Computed values

| formula | symmetry | expt. | theory | ε∞ (r2SCAN) |
|---|---|---|---|---|
| LuHO | F-43m | - | r2SCAN | 4.61 |
| monoclinic K₂W₂O₇ (dipotassium ditungstate) | P2₁/c | - | r2SCAN | 3.80 |
| monoclinic Be₂In₂Te₅ | C2 | - | r2SCAN | 8.44 |
| rhombohedral La₂O₆SnZn | R3̄ | - | r2SCAN | 4.57 |
| rhombohedral perovskite cesium triiodogermanate | - | - | r2SCAN | 6.82 |
| monoclinic Cs₂NbO₆Sb | P2₁/m | - | r2SCAN | 2.95 |
| KNa(IO3)2 | Pc | - | r2SCAN | 3.21 |
| tetragonal In₂S₃ (diindium trisulfide) | I4₁md | In2S3 (β, I41/amd): electronic permittivity 6.5 (300 K, n-type) | r2SCAN | 4.27 |
| tetragonal CdIn₂P₄Si | I4̄2m | - | r2SCAN | 9.62 |
| orthorhombic BiBrS₂Sr | Pnma | - | r2SCAN | 5.86 |
| orthorhombic BrPZn₂ | Pna2₁ | - | r2SCAN | 5.73 |
| skutterudite Sn3Ir2Se3 | R-3 | - | r2SCAN | 14.42 |